DFT results

Calculations on an unsupported (001) nanosheet comprising 6 cationic layers of orthorhombic Pca21-ZrO₂ (polar c axis, 2 NH₃ adsorbed on each surface per 27 Å² cell, surfaces labeled by the as-cut polarization) with one-shot HSE06 on r²SCAN+rVV10 orbitals and geometries (remark: not checked against measurements; the lowest empty level may be a vacuum state; the film left that phase as it relaxed, and what it became depends on the search; sensitive to the arrangement of H; the k-mesh can miss a band edge) yield an electron affinity (polarization's positive face) of 0.52 eV, an electron affinity (polarization's negative face) of 1.72 eV and a calculated band gap (counting any surface states) of 4.00 eV.
With one-shot HSE06 on r²SCAN+rVV10 orbitals and geometries, we obtain for a free-standing (111) film of 5 cation layers cut from polar orthorhombic (Pca21) HfO2 (polar axis c, in-plane lattice relaxed, with areas as cut, with 1 × (OH⁻ added on the positive face and H⁺ added on the negative face) per 45 Å² cell) (remark: not checked against measurements; sensitive to the arrangement of H; the k-mesh can miss a band edge) an electron affinity (from the bulk band edge, polarization's positive face) of 1.15 eV and an electron affinity (from the bulk band edge, polarization's negative face) of 1.11 eV.
With r²SCAN+rVV10, we obtain for a free-standing (001) film of 6 cation layers cut from monoclinic (P21/c) Hf0.5Zr0.5O2 (Hf and Zr in alternate planes, with 1 × (O replaced by NH) on each face per 27 Å² cell) (remark: not checked against measurements; sensitive to the arrangement of H; the k-mesh can miss a band edge) an electron affinity (from the bulk band edge, face with the higher vacuum level) of 2.42 eV and an electron affinity (from the bulk band edge, face with the lower vacuum level) of 2.30 eV.